Calculated properties

r²SCAN+U predicts that a random alloy of CoPt0.5Sn0.5F6 (R-3) has a formation energy of -2.25 eV per atom.

r²SCAN predicts that a disordered solid solution of ZrRh0.25Co0.75P (Pnma) has a formation energy of -1.19 eV per atom.

r²SCAN+U gives a disordered solid solution of MgVAlO4 (I4_1/amd) a formation energy of -3.01 eV per atom.

r²SCAN predicts that G-La2Si2O7 (P21/c) has a formation energy of -3.48 eV per atom.

r²SCAN gives NbFeAs (Pnma) a formation energy of -0.39 eV per atom.

r²SCAN+U gives a disordered solid solution of LuNi0.5Co0.5O3 (Pnma) a formation energy of -2.52 eV per atom.

r²SCAN+rVV10 gives a disordered solid solution of MoS1.257Se0.743 (R3m) a formation energy of -0.90 eV per atom.

r²SCAN gives Ba2TaO4 (I4/mmm) a formation energy of -3.05 eV per atom.

r²SCAN gives CuAu-ordered Ga2AsP (P-4m2) a formation energy of -0.48 eV per atom.

r²SCAN gives a disordered solid solution of Bi1.5Sb0.5MgO6 (P4_2/mnm) a formation energy of -1.52 eV per atom.

r²SCAN+rVV10 gives Si2Te2I (P-1) a formation energy of -0.13 eV per atom.

r²SCAN gives a random alloy of Ti0.5Hf0.5Si2 (Cmcm) a formation energy of -0.54 eV per atom.

r²SCAN+U gives a disordered solid solution of Ni0.25Mg1.75GeO4 (Fd-3m) a formation energy of -2.52 eV per atom.

r²SCAN predicts that Sr4Nb2O9 (C2/c) has a formation energy of -3.18 eV per atom.

r²SCAN+rVV10 predicts that a disordered solid solution of Sr0.333Ca2.667SiO (Pnma) (remark: The cell didn't keep the structure that is given, since the atoms of one kind of site moved 0.18 Å together, so its values are those of a distorted form) has a formation energy of -1.65 eV per atom.

r²SCAN+rVV10 gives Y2GeI2 (R-3m) a formation energy of -1.45 eV per atom.